{"compound": "methylated amorphous SiO2 (a model of SiOCH), with 2.8 Si-CH3 and 1.4 OH per nm²", "system": "reaction PhPO3H2 → C6H6O3P* + H* (by O-H scission, opening one of the surface's Si-O bonds; PhPO3H2 = phenylphosphonic acid), 1.45 nm² cell, gas at 10 Pa", "method": "transition-state theory on rev-vdW-DF2//r2SCAN+rVV10", "remark": "this method missed its lab check on sticking probabilities; a lower path may exist; one patch of a glass that a learned potential made; the product can fall back, so it assumes a further step that takes 1 s; the slab may have a lower form; with estimated vibrations", "log10 of the net rate per site in s⁻¹, ignoring competing reactions (150 °C)": -9.6, "log10 of the net rate per site in s⁻¹, ignoring competing reactions (250 °C)": -10.5, "log10 of the net rate per site in s⁻¹, ignoring competing reactions (350 °C)": -11.3, "log10 of the net rate per site in s⁻¹, ignoring competing reactions (450 °C)": -11.9}
{"compound": "amorphous Si3N4, surface groups: 4.3 NH2/nm² + 4.3 NH/nm²", "system": "reaction [C11H19O2]* + Ru(tmm)(CO)3 → [C11H19O2]Ru(tmm)(CO)2* + CO (Ru(tmm)(CO)3 = tricarbonyl(trimethylenemethane)ruthenium) at a full inhibitor layer of 2,2,6,6-tetramethyl-3,5-heptanedione (enol) (bound by Hthd + NH2* → C11H19O2* + NH3; 1.7 per nm²), cell footprint 1.16 nm², gas pressure set to 10 Pa", "method": "transition-state theory on rev-vdW-DF2//r2SCAN+rVV10", "remark": "not checked against measurements; an unconfirmed saddle; its edge-sharing tetrahedra may be unusually reactive; one patch of a glass that a learned potential made; the slab has a lower form; with estimated vibrations", "log10 of the net rate per site in s⁻¹, ignoring competing reactions (150 °C)": -26.3, "log10 of the net rate per site in s⁻¹, ignoring competing reactions (250 °C)": -21.3, "log10 of the net rate per site in s⁻¹, ignoring competing reactions (350 °C)": -17.9}